Computed values

Langmuir–Hinshelwood step RhCl(CO)2* + O* → RhCl(CO)* + CO2* on the (111) surface of Rh precovered with 9.9 O per nm², 1.01 nm² cell
functional: harmonic transition-state theory on rev-vdW-DF2
remark: this method missed its lab check on clean surfaces' barriers; the layer rearranges into a higher form than its reference, and a lower one may exist; the search may have missed a lower arrangement of the layer; the barrier may be too low, as DFT didn't follow the whole path; DFT didn't follow the whole path; may be too fast, as any rise to the separated fragments isn't counted
lg(k_f/s⁻¹) at 200 °C, site-normalised, unit coverages: -0.9
lg(k_f/s⁻¹) at 300 °C, site-normalised, unit coverages: 1.5
lg(k_f/s⁻¹) at 400 °C, site-normalised, unit coverages: 3.2

the reaction MoCp(CO)2(NO)* + O* → Mo(CO)2(NO)* + cyclo[CH(O)CHCHCHCH]* on Mo(110) precovered with 11.4 O per nm², 1.75 nm² cell
functional: harmonic transition-state theory on r2SCAN+rVV10//rev-vdW-DF2
remark: the same calculation in rev-vdW-DF2 missed its lab check on clean surfaces' barriers; the layer rearranges into a higher form than its reference, and a lower one may exist; the layer rearranges into a lower form than its reference; the layer has a lower arrangement that the search missed; the path's real top is probably higher; only an estimate, as no saddle converged; may be too fast, as any rise to the separated fragments isn't counted
lg(k_f/s⁻¹) at 200 °C, site-normalised, unit coverages: -33.3
lg(k_f/s⁻¹) at 300 °C, site-normalised, unit coverages: -25.0
lg(k_f/s⁻¹) at 400 °C, site-normalised, unit coverages: -19.2

Langmuir–Hinshelwood step Si2H6* + F* → SiH3SiH2* + HF* on the (0001) surface of Ru precovered with 11.8 F per nm², 1.02 nm² cell
functional: harmonic transition-state theory on RPBE//rev-vdW-DF2
remark: it may split as it lands; only an estimate, as no saddle converged
lg(k_f/s⁻¹) at 200 °C, site-normalised, unit coverages: 1.0
lg(k_f/s⁻¹) at 300 °C, site-normalised, unit coverages: 3.1
lg(k_f/s⁻¹) at 400 °C, site-normalised, unit coverages: 4.6

the reaction Ir(EtCp)(cod)* → Ir(cyclo[C(CHCH3)CHCHCHCH])(cod)* + H* on Ir(211) precovered with 1.1 (EtCp) per nm², 1.82 nm² cell, cod: 1,5-cyclooctadiene
functional: harmonic transition-state theory on r2SCAN+rVV10//rev-vdW-DF2
remark: the same calculation in rev-vdW-DF2 missed its lab check on clean surfaces' barriers; the layer rearranges into a higher form than its reference, and a lower one may exist; an adsorbate's ring lies on the surface, and has nearly left its metal; the search may have missed a lower arrangement of the layer; may be too fast, as any rise to the separated fragments isn't counted
log10 of the forward rate constant in s⁻¹ at 200 °C: 6.4
log10 of the forward rate constant in s⁻¹ at 300 °C: 7.5
log10 of the forward rate constant in s⁻¹ at 400 °C: 8.4